First-principles data

Within GGA-PBEsol, Ba4AsBiO (No. 107) is found to have an elastic constant C13 of 21.41 GPa, an elastic constant C33 of 63.22 GPa, an elastic constant C44 of 15.50 GPa, a Poisson's ratio (Hill average) of 0.283, a longitudinal speed of sound in a polycrystal of 3.222 km/s and a transverse speed of sound in a polycrystal of 1.773 km/s.